intermetallic ZrVZn4 (space group F-43m) | r2SCAN meta-GGA | 450 nm reflectance 57 % | 550 nm reflectance 57 % | 633 nm reflectance 60 % | 650 nm reflectance 60 %
intermetallic PtCuZn (space group Imm2) | r2SCAN meta-GGA | modulus of rigidity 49.6 GPa | Young's modulus 136 GPa | Poisson coefficient 0.37 | density ρ 13.3 g cm⁻³ | B 177 GPa | universal anisotropy index A^U 1.7